We ran r²SCAN+rVV10 on LiYS2 (space group R-3m) and found that its share of the positive part of the expansion at 300 K that modes with a negative Grüneisen parameter cancel, by r2SCAN is 0.00 %.